In experiments on InN (wurtzite, P63mc), the bulk modulus is 140 GPa (X-ray). Calculations on cubic indium mononitride with DFT (PBE) (remark: doubtful) yield a bulk modulus of 121 GPa. With DFT (PBEsol), we obtain for a neutral Li interstitial in LiAg3 (space group P63/mmc) (under +3% of biaxial strain in the (0001) plane, 24-atom cell) (remark: doubtful) a DOS within ~0.4 eV of EF of 0.244 states/eV per atom.